Mo substituting for one Nb atom at a depth of 4.1 Å in Si-terminated NbSi2(10-12) by RPBE on rescaled rev-vdW-DF2 geometries (remark: the same calculation in rev-vdW-DF2 missed its lab check on pure metals) => substitution energy (Mo taken from solid Mo, Nb returned to solid Nb) 0.31 eV
substitutional Si at the Al site 4.9 Å below the Al/Sc-terminated Al3Sc(111) surface by rev-vdW-DF2 (remark: this method missed its lab check on pure metals) => substitution energy (Si taken from solid Si, Al returned to solid Al) 0.10 eV
B in place of one Si atom 2.3 Å below the Mo/Si-terminated tetragonal MoSi2(110) surface by r²SCAN+rVV10 on rescaled rev-vdW-DF2 geometries (remark: the same calculation in rev-vdW-DF2 missed its lab check on pure metals) => substitution energy (B taken from gaseous BH3 minus 3/2 H2, Si returned to solid Si) 0.68 eV, segregation energy (from the like site 4.5 Å deep, negative if this site is favored) -0.10 eV
Pt_Si in IrSi(011) (Si termination, depth 2.7 Å), lattice constants ordered b < a < c by RPBE on rescaled rev-vdW-DF2 geometries (remark: the same calculation in rev-vdW-DF2 missed its lab check on pure metals) => substitution energy (Pt taken from solid Pt, Si returned to solid Si) 3.04 eV
Zn_Si in NiSi2(111) (Si termination, depth 3.0 Å) by RPBE on rescaled rev-vdW-DF2 geometries (remark: the same calculation in rev-vdW-DF2 missed its lab check on pure metals) => substitution energy (Zn taken from solid Zn, Si returned to solid Si) -0.23 eV, segregation energy (from the like site 4.6 Å deep, negative if this site is favored) 0.02 eV
substitutional Sb at the Ni site 1.7 Å below the Ni/Si-terminated NiSi(111) surface, indexed with b < a < c, Sb off-site after relaxation by rev-vdW-DF2 (remark: this method missed its lab check on pure metals; a host atom moved far off its site; metastable, as the impurity lies over 1 eV lower away from the site) => substitution energy (Sb taken from gaseous SbH3 minus 3/2 H2, Ni returned to ferromagnetic solid Ni) 1.30 eV
C in place of one Ir atom 4.6 Å below the stepped Ir(211) surface, C relaxes off the site by RPBE on rescaled rev-vdW-DF2 geometries (remark: the same calculation in rev-vdW-DF2 missed its lab check on pure metals) => substitution energy (C taken from gaseous CH4 minus 2 H2, Ir returned to solid Ir) 4.32 eV
Ga in place of one Cu atom 3.7 Å below the Cu(110) surface by RPBE on rescaled rev-vdW-DF2 geometries (remark: the same calculation in rev-vdW-DF2 missed its lab check on pure metals) => substitution energy (Ga taken from gaseous GaH3 minus 3/2 H2, Cu returned to solid Cu) -1.49 eV
Al/Ni-terminated NiAl(110) with one outermost Al atom replaced by Hf by r²SCAN+rVV10 on rescaled rev-vdW-DF2 geometries (remark: the same calculation in rev-vdW-DF2 missed its lab check on pure metals) => substitution energy (Hf taken from solid Hf, Al returned to solid Al) 0.30 eV, segregation energy (from the like site 4.2 Å deep, negative if this site is favored) -0.60 eV
F substituting for one Si atom at a depth of 4.4 Å in Si-terminated C54 TiSi2(111), c > b > a cell setting by RPBE on rescaled rev-vdW-DF2 geometries (remark: the same calculation in rev-vdW-DF2 missed its lab check on pure metals; the clean surface is partly reconstructed) => substitution energy (F taken from gaseous HF minus ½ H2, Si returned to solid Si) 2.26 eV
Ni_Si in PtSi(011) (Si termination, depth 5.1 Å), lattice constants ordered b < a < c by BEEF-vdW on rescaled rev-vdW-DF2 geometries (remark: the same calculation in rev-vdW-DF2 missed its lab check on pure metals) => substitution energy (Ni taken from ferromagnetic solid Ni, Si returned to solid Si) 0.81 eV
Hf_Ru defect 2.1 Å below the Ru(0001) surface by RPBE on rescaled rev-vdW-DF2 geometries (remark: the same calculation in rev-vdW-DF2 missed its lab check on pure metals) => substitution energy (Hf taken from solid Hf, Ru returned to solid Ru) -0.96 eV, segregation energy (from the like site 4.2 Å deep, negative if this site is favored) -0.46 eV
Ni in place of one Mo atom 4.4 Å below the Mo(110) surface by rev-vdW-DF2 (remark: this method missed its lab check on pure metals) => substitution energy (Ni taken from ferromagnetic solid Ni, Mo returned to solid Mo) 0.85 eV
Cl in place of one N atom 2.1 Å below the TiN(100) surface by BEEF-vdW on rescaled rev-vdW-DF2 geometries (remark: the same calculation in rev-vdW-DF2 missed its lab check on pure metals) => substitution energy (Cl taken from gaseous HCl minus ½ H2, N returned to gaseous NH3 minus 3/2 H2) 4.94 eV, segregation energy (from the like site 4.3 Å deep, negative if this site is favored) 0.58 eV
Pt in place of one Rh atom 4.3 Å below the Al/Rh-terminated RhAl(110) surface by BEEF-vdW on rescaled rev-vdW-DF2 geometries (remark: the same calculation in rev-vdW-DF2 missed its lab check on pure metals) => substitution energy (Pt taken from solid Pt, Rh returned to solid Rh) 0.36 eV
Zn-substituted θ-CuAl2(001) (Al-terminated, one Al → Zn, site depth 2.3 Å) by RPBE on rescaled rev-vdW-DF2 geometries (remark: the same calculation in rev-vdW-DF2 missed its lab check on pure metals; run without spin, though it may be magnetic) => substitution energy (Zn taken from solid Zn, Al returned to solid Al) 0.24 eV, segregation energy (from the like site 4.7 Å deep, negative if this site is favored) 0.00 eV
Pt in place of one Al atom 2.1 Å below the Al/Ru-terminated RuAl(110) surface by rev-vdW-DF2 (remark: this method missed its lab check on pure metals) => substitution energy (Pt taken from solid Pt, Al returned to solid Al) 1.63 eV, segregation energy (from the like site 4.2 Å deep, negative if this site is favored) -0.07 eV
As in place of one Si atom 4.2 Å below the Si-terminated TaSi2(10-12) surface by BEEF-vdW on rescaled rev-vdW-DF2 geometries (remark: the same calculation in rev-vdW-DF2 missed its lab check on pure metals) => substitution energy (As taken from gaseous AsH3 minus 3/2 H2, Si returned to solid Si) -0.12 eV
S_Pt defect 2.3 Å below the Pt(111) surface, S shifts off the site during geometry optimization by r²SCAN+rVV10 on rescaled rev-vdW-DF2 geometries (remark: the same calculation in rev-vdW-DF2 missed its lab check on pure metals) => substitution energy (S taken from gaseous H2S minus H2, Pt returned to solid Pt) 0.52 eV, segregation energy (from the like site 4.6 Å deep, negative if this site is favored) -0.43 eV
C in place of one Rh atom in the top plane of the Rh(111) surface, C relaxes off the site by RPBE on rescaled rev-vdW-DF2 geometries (remark: the same calculation in rev-vdW-DF2 missed its lab check on pure metals; metastable, as the impurity lies lower away from the site) => substitution energy (C taken from gaseous CH4 minus 2 H2, Rh returned to solid Rh) 2.91 eV, segregation energy (from the like site 4.3 Å deep, negative if this site is favored) -0.82 eV
O in place of one Co atom 4.0 Å below the ferromagnetic Co(0001) surface, O relaxes off the site by rev-vdW-DF2 (remark: this method missed its lab check on pure metals) => substitution energy (O taken from gaseous H2O minus H2, Co returned to ferromagnetic solid Co) 3.04 eV
substitutional Cl at the Si site 4.2 Å below the Si-terminated (011) surface of MnP-type RhSi, lattice constants ordered b < a < c by rev-vdW-DF2 (remark: this method missed its lab check on pure metals) => substitution energy (Cl taken from gaseous HCl minus ½ H2, Si returned to solid Si) 3.34 eV
Br in place of one W atom 5.1 Å below the Si-terminated tetragonal WSi2(112) surface by r²SCAN+rVV10 on rescaled rev-vdW-DF2 geometries (remark: the same calculation in rev-vdW-DF2 missed its lab check on pure metals; metastable, as a structure with a displaced host atom lies lower) => substitution energy (Br taken from gaseous HBr minus ½ H2, W returned to solid W) 7.60 eV
O_Sc in ScSi(010) (Sc termination, depth 2.6 Å), axes c < a < b, O relaxes off the site by rev-vdW-DF2 (remark: this method missed its lab check on pure metals) => substitution energy (O taken from gaseous H2O minus H2, Sc returned to solid Sc) 2.04 eV, segregation energy (from the like site 4.8 Å deep, negative if this site is favored) -0.16 eV
Ag in place of one Pd atom in the top plane of the Pd(111) surface by BEEF-vdW on rescaled rev-vdW-DF2 geometries (remark: the same calculation in rev-vdW-DF2 missed its lab check on pure metals) => substitution energy (Ag taken from solid Ag, Pd returned to solid Pd) -0.35 eV, segregation energy (from the like site 4.5 Å deep, negative if this site is favored) -0.28 eV
As in place of one Al atom 5.3 Å below the Al-terminated Al3Ta(110) surface by RPBE on rescaled rev-vdW-DF2 geometries (remark: the same calculation in rev-vdW-DF2 missed its lab check on pure metals) => substitution energy (As taken from gaseous AsH3 minus 3/2 H2, Al returned to solid Al) 0.62 eV
Ir_Ru substitutional defect in amorphous Ru46W28N26, mean across local environments, one per site by RPBE on r²SCAN geometries (remark: not checked against measurements; a learned potential made the glass; only 2 sites gave a value) => substitution energy (against bulk Ir and bulk Ru) 0.02 eV
substitutional N at the Co site 0.9 Å below the Co/Si-terminated CoSi(100) surface, N shifts off the site during geometry optimization by RPBE on rescaled rev-vdW-DF2 geometries (remark: the same calculation in rev-vdW-DF2 missed its lab check on pure metals; the clean slab may be magnetic; metastable, as the impurity lies over 1 eV lower away from the site) => substitution energy (N taken from gaseous NH3 minus 3/2 H2, Co returned to ferromagnetic solid Co) 3.35 eV
Ru substituting for one Mo atom at a depth of 0.6 Å in Si-terminated Mo3Si(110) by RPBE on rescaled rev-vdW-DF2 geometries (remark: the same calculation in rev-vdW-DF2 missed its lab check on pure metals) => substitution energy (Ru taken from solid Ru, Mo returned to solid Mo) 0.11 eV, segregation energy (from the like site 4.1 Å deep, negative if this site is favored) -0.32 eV
P_Ta substitutional defect in amorphous Ta4N5, mean across local environments, one per site by PBEsol on r²SCAN geometries (remark: not checked against measurements; a learned potential made the glass) => substitution energy (against bulk P and bulk Ta) 1.96 eV
I_Nb defect 4.6 Å below the Nb(110) surface by BEEF-vdW on rescaled rev-vdW-DF2 geometries (remark: the same calculation in rev-vdW-DF2 missed its lab check on pure metals) => substitution energy (I taken from gaseous HI minus ½ H2, Nb returned to solid Nb) 1.24 eV
B in place of one Ti atom 1.1 Å below the Si/Ti-terminated Ti5Si3(0001) surface, B relaxes off the site by RPBE on rescaled rev-vdW-DF2 geometries (remark: the same calculation in rev-vdW-DF2 missed its lab check on pure metals) => substitution energy (B taken from gaseous BH3 minus 3/2 H2, Ti returned to solid Ti) 2.20 eV, segregation energy (from the like site 3.8 Å deep, negative if this site is favored) 0.04 eV